DFT results

Calculations on a substitutional Cd impurity in diamond-cubic germanium (at the measured lattice, charge 0, spin 1, about C3v symmetry, nucleus: Ge with 3 Ge at 2.41 to 2.44 Å and 1 Cd at 2.57 Å, with the most spin, mean of 3 alike) with PBEsol on HSE06 geometries (remark: probably depends on the cell's size; sensitive to the k-mesh; the isotropic part lacks core polarization) yield an a_iso(⁷³Ge) of -7.19 MHz and an anisotropic ⁷³Ge hyperfine coupling constant b (A∥ = a + 2b) of -3.04 MHz.
Calculations on the F–F complex (F_O–F_O) in alpha-quartz germanium(IV) oxide (charge -1, spin 1/2, about C1 symmetry, nucleus: Ge with 3 O at 1.81 to 1.82 Å and 1 Ge at 2.67 Å, 2.67 Å from the atom with the most spin) with r2SCAN on HSE06 geometries (remark: this charge is never the stable one; the isotropic part lacks core polarization) yield an a_iso(⁷³Ge) of -618 MHz and an anisotropic ⁷³Ge hyperfine coupling constant b (A∥ = a + 2b) of -8.77 MHz.